Calculated properties

a search for hops corrected in HSE06 (with a learned potential, which alone relaxed some or all structures) gives Li6O2Te (Pnma) (ion: Li, by: vacancy, directions: 3) an activation energy for lithium migration in all three dimensions by the vacancy mechanism, calculated with HSE06 of 0.32 eV.
a search for hops corrected in HSE06 (with a learned potential, which alone relaxed some or all structures) gives AlF8Li5 (P6_3mc) an activation energy for lithium migration in all three dimensions by the vacancy mechanism, calculated with HSE06 of 0.78 eV.